We ran PBE on PbZnTe2 in I4/mcm and found that its atomic volume is 29 A^3/atom.

We ran LAK on Zn2SSe in P3m1 and found that its electron effective mass is 0.19 m_0.

In experiments on SiO2 (P3121), the electronic permittivity is 2.4 (α-quartz), the refractive index is 1.544 (quartz, optical frequencies) and the size of the birefringence is 0.009 (quartz, amethyst quartz). We ran LDA on silicon dioxide (SiO2) in P3121 and found that its wavenumber of the lowest-lying optical phonon at the Brillouin zone centre (negative if imaginary) is 128.8 cm^-1, its direction-averaged optical dielectric constant is 2.530, its n_∞ (orientational average) is 1.591 and its double refraction (n_e − n_o) is 0.011.

When Hf7CN6 in R-3m ((0001)-plane biaxial strain: -2%) is calculated with r2SCAN, the atomic volume is 11 A^3/atom.